Calculated properties

According to MACE-MPA-0 (machine-learned potential), rhombohedral AlCdGa3MgS8 in R3m, #160 has an E_form of -0.78 eV per atom.
At the GGA-PBEsol level, LiSbOTe in R3m shows an E_form of -0.76 eV per atom.
At the GGA-PBEsol level, trigonal AlGa2In3P6 in P31m, #157 (remark: doubtful) shows an E_form of -0.30 eV per atom.
According to GGA-PBEsol, orthorhombic Hf2PbSe6Sr in Amm2, #38 has an E_form of -1.21 eV per atom.
At the GGA-PBE level, monoclinic NbSi8Ti3 in Cm, #8 shows an E_form of -0.53 eV per atom.
At the DFT-LDA level, trigonal CGe5Si4Sn2 in P3m1, #156 (remark: doubtful: it includes the strain energy of another functional's geometry) shows an E_form of 0.34 eV per atom.
At the DFT-LDA level, monoclinic Ga2N3Y in C2/c, #15 (remark: doubtful: it includes the strain energy of another functional's geometry) shows an E_form of -1.04 eV per atom.
At the GGA-PBE level, trigonal MnNiTe2 in P-3m1, #164 (remark: doubtful: it includes the strain energy of another functional's geometry) shows an E_form of -0.09 eV per atom.
According to TPSS, rhombohedral GeMgO6Sn2 in R3, #146 (remark: doubtful: it includes the strain energy of another functional's geometry) has an E_form of -1.79 eV per atom.
At the SevenNet-0 (machine-learned potential) level, orthorhombic Hg3SeTe2 in Imm2, #44 shows an E_form of -0.19 eV per atom.
At the PET-OMat-S (machine-learned potential) level, orthorhombic P2SrV in Cmce, #64 shows an E_form of -0.68 eV per atom.
At the optB88-vdW level, rhombohedral InSbSe2Te in R3m, #160 shows an E_form of -0.30 eV per atom.
At the TPSS level, hexagonal AuNaTe in P6_3/mmc, #194 (remark: doubtful: it includes the strain energy of another functional's geometry) shows an E_form of -0.47 eV per atom.
At the SevenNet-l3i5 (machine-learned potential) level, cubic HfO6RuSn2 in Fm-3m, #225 shows an E_form of -1.64 eV per atom.
According to BLYP, tetragonal Bi2Th in P4/nmm, #129 (remark: doubtful: it includes the strain energy of another functional's geometry) has an E_form of -0.48 eV per atom.
According to RPBE, rock-salt CSi in Fm-3m, #225 (remark: doubtful: it includes the strain energy of another functional's geometry) has an E_form of 0.53 eV per atom. In the lab, CSi (β, cubic, F-43m) shows a formation enthalpy of -65 kJ/mol (298 K).